{"formula": "Ca₂Au₂AsSb", "sg": "P3m1", "xc": "GGA-PBEsol", "a-axis lattice constant [Å]": 4.519, "unit-cell parameter c [Å]": 7.721, "density ρ [g cm⁻³]": 8.156, "average nearest-neighbor distance ⟨dNN⟩ [Å]": 2.797, "minimum interatomic distance [Å]": 2.641}
{"formula": "In₂AlN₂P", "sg": "Pm", "xc": "HSE06 hybrid DFT", "density of electronic states g(E) within roughly 0.4 eV on either side of the Fermi level [states/eV per atom]": 0.031}
{"formula": "MgFe₂", "sg": "P6₃/mmc", "case": "neutral Mg-site vacancy (VMg), 36-atom cell", "xc": "GGA-PBEsol", "density of electronic states g(E) within roughly 0.4 eV on either side of the Fermi level [states/eV per atom]": 1.025, "degree of spin polarisation around EF [%]": -10.21, "net μ_spin per cell [μ_B]": 39.48, "maximum local spin moment [μ_B]": 1.837}
{"formula": "CaZn₂Al₂", "sg": "Cmme", "case": "substitutional Si on the Al site (SiAl) (5-fold site), 1 in 12", "xc": "DFT-LDA", "density of electronic states g(E) within roughly 0.4 eV on either side of the Fermi level [states/eV per atom]": 0.323}
{"formula": "HfGe", "sg": "Fm-3m", "case": "neutral O interstitial defect (Oᵢ), 32-atom cell", "xc": "r2SCAN meta-GGA", "greatest distance moved by any host atom [Å]": 0.491}
{"formula": "CrFe₃Co₈", "sg": "Cm", "xc": "MACE-MPA-0 (machine-learned potential)", "bulk modulus B0 [GPa]": 161}
{"formula": "VPt₃", "sg": "P6₃/mmc", "case": "(0001) surface plane, 6.7 Å film", "xc": "AM05", "calculated band gap [eV]": 0.00}
{"formula": "LiCaSb", "sg": "Pnma", "case": "neutral Ca interstitial (Caᵢ), 24-atom cell, from the pure elements", "xc": "PET-MAD-S 1.6 (machine-learned potential)", "energy of formation [eV]": 2.26}
{"formula": "β-CuCNS", "sg": "R3m", "xc": "r2SCAN meta-GGA", "remark": "doubtful: the k-points may have missed a band edge, or a crossing of bands", "me* [mₑ]": 2.91}
{"formula": "SrMg₂CrN₄", "sg": "Pmn2₁", "case": "substitutional S on the N site (SN) (site 1 of 3), 1 in 16", "xc": "DFT-LDA", "remark": "doubtful", "calculated maximum bandgap in the neighbourhood of the Fermi energy [eV]": 1.448}
{"formula": "Nb₂Fe", "sg": "I4/mcm", "case": "substitutional Mn on the Fe site (MnFe), 1 in 8", "xc": "HSE06 hybrid DFT", "remark": "doubtful: the cell isn't fully relaxed", "density of electronic states g(E) within roughly 0.4 eV on either side of the Fermi level [states/eV per atom]": 0.722}
{"formula": "Hf4TiW", "sg": "Amm2", "xc": "PET-MAD-S 1.6 (machine-learned potential)", "bulk modulus B0 [GPa]": 104}